| Compound | Symmetry | measured | Functional | Result |
|---|---|---|---|---|
| tetragonal LiOH | P4/nmm | density = 1.46 g/cm³ (293 K), cohesive energy = 266.48 kcal/mol (single crystal, atomization enthalpy at 298.15 K) | DFT-r2SCAN | density 1.51 g/cm³; energy above competing phases -74 meV/atom; cohesive energy 3.89 eV/atom |
| hexagonal calcium magnesium copper arsenide Ca₂Mg₂CuAs₃ | P6₃/mmc | - | r2SCAN+rVV10 | density 4.00 g/cm³; energy above competing phases 10 meV/atom; cohesive energy 3.73 eV/atom |
| BiTe | P-3m1 | density = 8.23 g/cm³ (tsumoite) | r2SCAN+rVV10 | density 8.00 g/cm³; energy above competing phases 4 meV/atom; cohesive energy 2.75 eV/atom; states at Fermi level 0.02 per eV per atom |
| hexagonal scandium iridium germanide ScIrGe | P6̄2m | - | DFT-r2SCAN | density 10.46 g/cm³; energy above competing phases 6 meV/atom; cohesive energy 6.04 eV/atom; states at Fermi level 0.28 per eV per atom |
| cubic sodium lithium magnesium germanide NaLiMgGe | F4̄3m | - | r2SCAN+rVV10 | density 2.88 g/cm³; energy above competing phases 44 meV/atom; cohesive energy 2.42 eV/atom |
| beta-Mg₂P₂O₇ | - | Mg2P2O7 (monoclinic, P21/c): density = 3.058 g/cm³ | DFT-r2SCAN | density 3.17 g/cm³; energy above competing phases -18 meV/atom; cohesive energy 5.49 eV/atom |
| hexagonal yttrium indium sulfide Y₂InS | P6₃/mmc | - | DFT-r2SCAN | density 5.34 g/cm³; energy above competing phases 40 meV/atom; cohesive energy 4.81 eV/atom; states at Fermi level 0.50 per eV per atom |
| orthorhombic holmium chromium carbide Ho₃CrC₃ | Cmcm | - | DFT-r2SCAN | density 8.74 g/cm³; energy above competing phases -32 meV/atom; states at Fermi level 0.36 per eV per atom |
| orthorhombic niobium vanadium phosphide NbVP | Pnma | - | DFT-r2SCAN | density 6.94 g/cm³; energy above competing phases -87 meV/atom; cohesive energy 5.81 eV/atom; states at Fermi level 0.60 per eV per atom |
| monoclinic ordered CsTe₀.₅Se₁.₅ | P2₁/c | - | r2SCAN+rVV10 | density 4.31 g/cm³; energy above competing phases 28 meV/atom; cohesive energy 2.89 eV/atom |
| monoclinic Zr₈C₃O₂ | C2/m | - | DFT-r2SCAN | density 6.61 g/cm³; energy above competing phases 76 meV/atom; cohesive energy 7.06 eV/atom; states at Fermi level 0.50 per eV per atom |
| orthorhombic YPb₂ intermetallic | Cmcm | - | DFT-r2SCAN | density 9.76 g/cm³; energy above competing phases -11 meV/atom; cohesive energy 3.76 eV/atom; states at Fermi level 0.45 per eV per atom |
| Ni5ZnAl2 | Cmmm | - | DFT-r2SCAN | density 7.57 g/cm³; energy above competing phases -7 meV/atom; states at Fermi level 0.24 per eV per atom |
| triclinic Mn₁₃Fe₂ intermetallic | P1̄ | - | DFT-r2SCAN | density 6.48 g/cm³; energy above competing phases 40 meV/atom; cohesive energy 3.38 eV/atom; states at Fermi level 0.56 per eV per atom |
| TbZrB4 | P6/mmm | - | DFT-r2SCAN | density 7.25 g/cm³; energy above competing phases -5 meV/atom; states at Fermi level 0.22 per eV per atom |
| spinel Cu₂GeO₄ | - | - | r2SCAN+U | density 5.88 g/cm³; energy above competing phases 16 meV/atom |
| Pr2Th3 | R-3m | - | rev-vdW-DF2 | density 9.95 g/cm³; energy above competing phases 17 meV/atom; states at Fermi level 1.39 per eV per atom |
| rhombohedral GaSn₂Bi intermetallic | R3m | - | r2SCAN+rVV10 | density 6.42 g/cm³; energy above competing phases 20 meV/atom; cohesive energy 3.08 eV/atom; states at Fermi level 0.06 per eV per atom |
| hexagonal potassium arsenide K₃As | P6₃cm | K3As (hexagonal, P63/mmc): density = 2.14 g/cm³ (calculated density) | r2SCAN+rVV10 | density 2.20 g/cm³; cohesive energy 1.93 eV/atom |
| Rb4HfO4 | P-1 | - | DFT-r2SCAN | density 4.73 g/cm³; energy above competing phases -73 meV/atom; cohesive energy 4.53 eV/atom |
| cubic Hg₄OS₃ | P4̄3m | - | DFT-r2SCAN | density 8.01 g/cm³; energy above competing phases 212 meV/atom; cohesive energy 1.88 eV/atom; states at Fermi level 0.01 per eV per atom |
| hexagonal zirconium tin nitride Zr₂SnN | P6₃/mmc | - | DFT-PBEsol | density 7.76 g/cm³; energy above competing phases 15 meV/atom; states at Fermi level 0.41 per eV per atom |
| rhombohedral CdAl₄Sb₄S | R3m | - | DFT-r2SCAN | density 4.28 g/cm³; energy above competing phases 9 meV/atom; cohesive energy 3.25 eV/atom |
| monoclinic Y₂GeO₅ | C2/c | Y2GeO5 (phase not stated): density = 4.83 g/cm³ | r2SCAN+rVV10 | density 4.95 g/cm³; energy above competing phases 16 meV/atom; cohesive energy 6.60 eV/atom |
| tetragonal Zn₂AsI | I4̄2d | - | DFT-r2SCAN | density 5.06 g/cm³; energy above competing phases -3 meV/atom; cohesive energy 2.18 eV/atom |
| alpha-Y₂TiO₅ | - | - | DFT-r2SCAN | density 4.74 g/cm³; energy above competing phases -20 meV/atom; cohesive energy 7.13 eV/atom |
| HfZr2N | P63/mmc | - | DFT-r2SCAN | density 8.72 g/cm³; energy above competing phases 82 meV/atom; cohesive energy 6.61 eV/atom; states at Fermi level 0.81 per eV per atom |
| monoclinic YAuZn₁₁ intermetallic | C2/m | - | DFT-r2SCAN | density 8.28 g/cm³; energy above competing phases 21 meV/atom; cohesive energy 2.06 eV/atom; states at Fermi level 0.25 per eV per atom |
| monoclinic chromium fluoride Cr₂F₅ | C2/c | - | DFT-r2SCAN | density 3.71 g/cm³; energy above competing phases 28 meV/atom; cohesive energy 4.55 eV/atom |
| tetragonal Li₃Sc₂ intermetallic | I4/mmm | - | DFT-r2SCAN | density 1.73 g/cm³; energy above competing phases 211 meV/atom; cohesive energy 2.35 eV/atom; states at Fermi level 0.95 per eV per atom |
| Bi4Te3S3 | Cm | - | rev-vdW-DF2 | density 7.15 g/cm³; energy above competing phases 10 meV/atom |
| rhombohedral Ti₄WC₄N | R3̄m | - | DFT-r2SCAN | density 7.25 g/cm³; energy above competing phases 51 meV/atom; cohesive energy 7.19 eV/atom; states at Fermi level 0.33 per eV per atom |